First-principles data

rSCAN gives Ti3V2Si3 [P63/mcm] (remark: doubtful: the average over energy may be far from the value at the Fermi level itself, and can even change the other way) a DOS within ~0.4 eV of E_F of 0.623 states/eV per atom.

GGA-PBE gives Ti3Ni3O8 [No. 166] a DOS within ~0.4 eV of E_F of 0.440 states/eV per atom, a spin polarisation near the Fermi level of -91.54 % and a maximum spin magnetic moment on a single atom of 1.409 μ_B.

DFT-LDA gives IrNiSi [P-62m] a DOS within ~0.4 eV of E_F of 0.536 states/eV per atom.

LAK predicts that an arsenic substitutional on germanium in Hf3Ge2 [No. 127] (1 in 12) has a DOS within ~0.4 eV of E_F of 0.513 states/eV per atom.

GGA-PBE gives Bi substituting for Nb in NbP2O7 [Pa-3] (1 in 4) (remark: doubtful) a DOS within ~0.4 eV of E_F of 0.254 states/eV per atom.

r²SCAN predicts that a gold substitutional on mercury in CsCl-type LiHg (1 in 16) has a DOS within ~0.4 eV of E_F of 0.295 states/eV per atom.

PBE+U predicts that a chlorine substitutional on oxygen (next to 4 Ni) in AuNiO2 [No. 115] (25% Cl) has a DOS within ~0.4 eV of E_F of 0.368 states/eV per atom, a spin polarisation near the Fermi level of -20.84 %, a total spin magnetic moment of the cell of 2.785 μ_B and a maximum spin magnetic moment on a single atom of 1.366 μ_B.

WC predicts that MgIn2As [No. 8] has a DOS within ~0.4 eV of E_F of 0.273 states/eV per atom.